First-principles data

Task: estimate the HSE03 result for a thin film exposing the (001) face of CoNi₂ (about 10 Å thick, with Pt for the outermost Ni).
Answer: density of states within about 0.2 eV of the Fermi level 0.368 states/eV per atom, spin polarisation near the Fermi level -48.20 % and largest spin moment on one atom 2.230 μB

Q: What does r²SCAN+rVV10 give for Co substituting for Si in B20 NiSi in P2₁3 (1 in 16)?
A: The substitution energy is -1.1 eV.

Q: What does SOGGA11 give for Sr₂Ca₃IrPd in P1̄ (remark: doubtful: it includes the strain energy of another functional's geometry)?
A: The energy of mixing from Sr2Ca3Ir2 and Sr2Ca3Pd2 in the C2/m structure is -11.03 meV/atom.

Q: What does rVV10 give for BiSeBr in P3m1?
A: The mean electron mass is 0.32 m_e.

Task: estimate the PET-OMat-S (machine-learned potential) result for the (001) surface of Mn3Ni2 in P4/mmm (7.6 Å film).
Answer: surface energy 2.3 J/m2

Q: What does PBEsol give for the (100) surface of Y₅NiSe₄ in I4/m (8.9 Å film)?
A: The work function is 2.8 eV.

Q: What does optB88-vdW give for Ca₃PdNi in P2₁/m?
A: The volume is 24 Å³/atom.

Task: estimate the r²SCAN-L result for the (001) surface of CrCo in Pmma (8.6 Å film) (remark: doubtful: it includes the strain energy of another functional's geometry).
Answer: surface energy 3.1 J/m2

Q: What does BEEF-vdW give for Sr substituting for V in scheelite-type LuVO4 in I41/a (1 in 8)?
A: The net spin moment of the cell is 2.998 μB and the largest spin moment on one atom is 0.413 μB.

Task: estimate the PET-OMat-S+D3(BJ) (machine-learned potential) result for Ca₂PbBr₆ in P3̄1m.
Answer: volume 33 Å³/atom

Q: What does r²SCAN+rVV10 give for Bi substituting for Te in HgZn₃Se₃Te in P3m1 (1 in 4) (remark: doubtful: the moment doesn't fit the electron count, so bands are partly filled on this k-mesh)?
A: The net spin moment of the cell is 0.667 μB and the largest spin moment on one atom is 0.146 μB.

Q: What does PBEsol give for CsLiPbSe₂ in C2/m?
A: The lowest optical phonon at the zone centre (negative if imaginary) is 28.23 cm⁻¹.

Task: estimate the HSE06 result for the (100) surface of In6GaBi2 in C2/m (9.2 Å film) (remark: doubtful: it includes the strain energy of another functional's geometry).
Answer: surface energy 0.3 J/m2

Task: estimate the HSE06 result for Nb₄SnC₂P in P6̄m2.
Answer: density of states within about 0.4 eV of the Fermi level 0.356 states/eV per atom

Q: What does TASK give for Na substituting for Ba in BaSnO₃ in Imma (1 in 6)?
A: The theoretical widest gap near the Fermi level is 2.603 eV and the theoretical gap between filled and empty levels is 0.000 eV.
In the lab, undoped BaSnO3 (Pm-3m) shows a band gap of 3.0 eV.

Task: estimate the rMS-RPBEl result for ordered BiSe₀.₇₅S₁.₂₅ in Cm (remark: doubtful: it includes the strain energy of another functional's geometry).
Answer: energy of formation -0.1 eV/atom

Q: What does PBEsol give for a thin film exposing the (112̄0) face of Ba₂PdGe (about 9 Å thick (on the ordered crystal's own axes))?
A: The work function is 2.7 eV.

Q: What does r2SCAN give for the (100) surface of AgSO4 in I-4 (5.9 Å film)?
A: The mean distance to the nearest neighbour is 1.598 Å, the distance between the film's outermost nuclei is 4.787 Å and the shortest distance between two atoms is 1.474 Å.

Task: estimate the HSE06 result for a thin film exposing the (110) face of La₄Sc (about 8 Å thick ({100} on the underlying cubic axes)).
Answer: theoretical band gap 0.0 eV

Q: What does HSE06 give for the (010) surface of CaNbBi₂O₈ in Cmmm (3.6 Å film)?
A: The work function is 5.5 eV.

Q: What does WC give for C substituting for N (site 1 of 7) in Hf3Ti4N7 in I4mm (14.3% C)?
A: The density of states within about 0.4 eV of the Fermi level is 0.341 states/eV per atom.

Task: estimate the HSE06 result for a neutral Br vacancy in a sheet of YHBrI (36-atom cell) (remark: doubtful).
Answer: electron affinity 3.0 eV

Q: What does PBEsol give for Fe substituting for Ge in α-quartz GeO2 in P3121 (1 in 9)?
A: The net spin moment of the cell is 4 μB and the largest spin moment on one atom is 2.856 μB.

Task: estimate the PBEsol result for the (010) surface of In₃Al₂As₄Sb in Imm2 (4.3 Å film).
Answer: electron affinity 3.7 eV